DFT results

crystal & case & functional & total net spin on arsenic atoms [electrons] & total net spin on iron atoms [electrons] & total net spin on gallium atoms [electrons] \\
\hline
ZB gallium arsenide & interstitial Fe (Fe_i), +2 charge state, spin-2, near-C_3v symmetry & r2SCAN on HSE06 geometries & 0.65 & 3.20 & 0.15 \\